Computed values

Within r2SCAN meta-GGA, an interstitial F atom at the Σ5 (210)[001] symmetric tilt boundary of fluorite-structured NiSi2 (most stable interstitial site that displaces no host atom, one solute atom per 1.30 nm²) (remark: not checked against measurements; it's nearly two separate defects in one place) is found to have a segregation energy, E_seg, with the solute at an interstitial site in bulk NiSi2 as reference (negative for attraction) of -2.13 eV.